Simulation summary

[TASK on r2SCAN geometries] C-substituted GaP (F-43m, 1.56% C occupancy on the P site, 3.9×10²⁰ cm⁻³), periodic array of neutral dopants, at the undoped r2SCAN lattice, no spin-orbit coupling (remark: not checked against measurements): dopant scattering potential for holes (rms matrix element times cell volume, between states 0.50 Å⁻¹ apart and 0.20 eV from the band edge) = 15 eV Å³
[TASK on r2SCAN geometries] C-doped GaAlAs2 (P-4m2, 3.12% of As sites substituted, 6.8×10²⁰ cm⁻³), ordered alloy, periodic array of neutral dopants, at the undoped r2SCAN lattice, no spin-orbit coupling (remark: not checked against measurements): dopant scattering potential for holes (rms matrix element times cell volume, between states 0.55 Å⁻¹ apart and 0.21 eV from the band edge) = 54 eV Å³
[HSE06 on r2SCAN geometries] BAs (F-43m) with 3.12% of the As atoms replaced by Si (1.1×10²¹ cm⁻³), periodic array of neutral dopants, at the undoped r2SCAN lattice, no spin-orbit coupling (remark: not checked against measurements): dopant scattering potential for holes (rms matrix element times cell volume, between states 0.66 Å⁻¹ apart and 0.48 eV from the band edge) = 43 eV Å³
[HSE06 on r2SCAN geometries] Na-substituted CdTe (F-43m, 6.25% Na occupancy on the Cd site, 9.0×10²⁰ cm⁻³), periodic array of neutral dopants, at the undoped r2SCAN+rVV10 lattice, no spin-orbit coupling (remark: not checked against measurements): dopant scattering potential for holes (rms matrix element times cell volume, between states 0.68 Å⁻¹ apart and 0.19 eV from the band edge) = 45 eV Å³
[r2SCAN on r2SCAN+rVV10 geometries] 2H-phase MoS2 (P63/mmc) with 1.56% As-for-S substitution (dopant concentration 5.8×10²⁰ cm⁻³), bulk layered crystal, periodic array of neutral dopants, at the undoped r2SCAN+rVV10 lattice, no spin-orbit coupling (remark: not checked against measurements): dopant scattering potential for holes (rms matrix element times cell volume, between states 0.57 Å⁻¹ apart and 0.48 eV from the band edge) = 60 eV Å³
[HSE06 on r2SCAN geometries] AlAs (F-43m) with 6.25% of the As atoms replaced by Si (1.4×10²¹ cm⁻³), periodic array of neutral dopants, at the undoped r2SCAN lattice, no spin-orbit coupling (remark: not checked against measurements): dopant scattering potential for holes (rms matrix element times cell volume, between states 0.78 Å⁻¹ apart and 0.18 eV from the band edge) = 120 eV Å³
[LAK on r2SCAN geometries] Zn-substituted GaP (F-43m, 3.12% Zn occupancy on the Ga site, 7.7×10²⁰ cm⁻³), periodic array of neutral dopants, at the undoped r2SCAN lattice, no spin-orbit coupling (remark: not checked against measurements): dopant scattering potential for holes (rms matrix element times cell volume, between states 0.58 Å⁻¹ apart and 0.27 eV from the band edge) = 51 eV Å³
[DFT (r2SCAN)] AlSb (F-43m) with Cd on 1.56% of the Al sites (2.7×10²⁰ cm⁻³), periodic array of neutral dopants, at the undoped r2SCAN+rVV10 lattice, no spin-orbit coupling (remark: not checked against measurements): dopant scattering potential for holes (rms matrix element times cell volume, between states 0.44 Å⁻¹ apart and 0.16 eV from the band edge) = 68 eV Å³
[DFT (r2SCAN)] Mg-substituted AlSb (F-43m, 1.56% Mg occupancy on the Al site, 2.7×10²⁰ cm⁻³), periodic array of neutral dopants, at the undoped r2SCAN+rVV10 lattice, no spin-orbit coupling (remark: not checked against measurements): dopant scattering potential for holes (rms matrix element times cell volume, between states 0.44 Å⁻¹ apart and 0.16 eV from the band edge) = 47 eV Å³
[HSE06 on r2SCAN geometries] AlSb (F-43m) with 6.25% of the Sb atoms replaced by Si (1.1×10²¹ cm⁻³), periodic array of neutral dopants, at the undoped r2SCAN+rVV10 lattice, no spin-orbit coupling (remark: not checked against measurements): dopant scattering potential for holes (rms matrix element times cell volume, between states 0.72 Å⁻¹ apart and 0.22 eV from the band edge) = 30 eV Å³
[TASK on r2SCAN geometries] InAlP2 (P-4m2) with Be on 12.5% of the In sites (1.4×10²¹ cm⁻³), ordered alloy, periodic array of neutral dopants, at the undoped r2SCAN lattice, no spin-orbit coupling (remark: not checked against measurements): dopant scattering potential for holes (rms matrix element times cell volume, between states 0.78 Å⁻¹ apart and 0.21 eV from the band edge) = 3 eV Å³
[LAK on r2SCAN geometries] Cd-substituted InSb (F-43m, 1.56% Cd occupancy on the In site, 2.3×10²⁰ cm⁻³), periodic array of neutral dopants, at the undoped r2SCAN+rVV10 lattice, no spin-orbit coupling (remark: not checked against measurements): dopant scattering potential for holes (rms matrix element times cell volume, between states 0.42 Å⁻¹ apart and 0.18 eV from the band edge) = 58 eV Å³